| Compound | Symmetry | Method | Result |
|---|---|---|---|
| Be2ZnCd3Te6 | P1 | SevenNet-0 (machine-learned potential) | G_VRH 12.38 GPa; E_Hill 33.71 GPa; highest Gamma-point phonon wavenumber of the calculated cell 415.8 1/cm; E_mix (ref. BeCd2Te3 and BeZn2Te3, both Cc) 2.369 meV/atom; polycrystalline Poisson's ratio ν (Hill average) 0.361; polycrystalline longitudinal sound velocity 3.225 km s⁻¹ |
| Ti5Ru3 | P4/mmm | MACE-MPA-0 (machine-learned potential) | G_VRH 83.20 GPa; E_Hill 217.7 GPa; single-crystal elastic constant C11 357.8 GPa; single-crystal elastic constant C12 94.62 GPa; single-crystal elastic constant C13 112.3 GPa; single-crystal elastic constant C33 349.2 GPa |
| Ga6PN3Sb2 | Cm | SevenNet-0 (machine-learned potential) | G_VRH 12.76 GPa; E_Hill 34.60 GPa; highest Gamma-point phonon wavenumber of the calculated cell 437.3 1/cm; polycrystalline Poisson's ratio ν (Hill average) 0.355; polycrystalline longitudinal sound velocity 3.379 km s⁻¹; shear sound speed (polycrystalline) 1.601 km s⁻¹ |
| TaNbCN | P-3m1 | PET-MAD-S 1.6 (machine-learned potential) | G_VRH 151.2 GPa; E_Hill 375.6 GPa; single-crystal elastic constant C11 385.7 GPa; single-crystal elastic constant C12 88.29 GPa; single-crystal elastic constant C13 207.3 GPa; single-crystal elastic constant C33 479.3 GPa |
| Cs2AgAuTe2 | P-6m2 | PET-OMat-S+D3(BJ) (machine-learned potential) | G_VRH 15.32 GPa; E_Hill 38.84 GPa; single-crystal elastic constant C11 68.74 GPa; single-crystal elastic constant C12 33.36 GPa; single-crystal elastic constant C13 10.55 GPa; single-crystal elastic constant C33 32.35 GPa |
| KInH2 | Cmcm | PBEsol0 | G_VRH 10.47 GPa; E_Hill 26.07 GPa; highest Gamma-point phonon wavenumber of the calculated cell 1532 1/cm; polycrystalline Poisson's ratio ν (Hill average) 0.245; polycrystalline longitudinal sound velocity 3.172 km s⁻¹; shear sound speed (polycrystalline) 1.843 km s⁻¹ |
| InPO4 | I-4 | DFT (PBEsol) | G_VRH 8.71 GPa; E_Hill 22.36 GPa; single-crystal elastic constant C11 34.92 GPa; single-crystal elastic constant C12 0.46 GPa; single-crystal elastic constant C13 15.20 GPa |
| TaTi2Mo5 | I4/mmm | EAM (force field) | G_VRH 94.78 GPa; E_Hill 246.9 GPa; single-crystal elastic constant C11 313.1 GPa; single-crystal elastic constant C12 155.0 GPa; single-crystal elastic constant C13 152.2 GPa; single-crystal elastic constant C33 332.8 GPa |
| Cs2LiRhBr6 | P-3m1 | PET-OMAD-S (machine-learned potential) | G_VRH 5.38 GPa; E_Hill 13.92 GPa; single-crystal elastic constant C11 26.48 GPa; single-crystal elastic constant C12 8.04 GPa; single-crystal elastic constant C13 2.23 GPa; single-crystal elastic constant C33 24.52 GPa |
| Ta3Cr2 | R-3m | PET-OMat-S (machine-learned potential) | G_VRH 54.84 GPa; E_Hill 150.9 GPa; single-crystal elastic constant C11 267.4 GPa; single-crystal elastic constant C12 172.0 GPa; single-crystal elastic constant C13 173.6 GPa; single-crystal elastic constant C33 251.5 GPa |
| Cu2InGaSe4 | I-4 | PET-OMAD-S (machine-learned potential) | G_VRH 23.03 GPa; E_Hill 61.59 GPa; single-crystal elastic constant C11 80.59 GPa; single-crystal elastic constant C12 53.46 GPa; single-crystal elastic constant C13 54.46 GPa; single-crystal elastic constant C33 81.52 GPa |
| CsRbCdZnF6 | F-43m | GAM | G_VRH 28.02 GPa; E_Hill 72.81 GPa; highest Gamma-point phonon wavenumber of the calculated cell 440.3 1/cm; E_mix (ref. Rb2CdZnF6 and Cs2CdZnF6, both Fm-3m) 2.577 meV/atom; polycrystalline Poisson's ratio ν (Hill average) 0.299; polycrystalline longitudinal sound velocity 4.431 km s⁻¹ |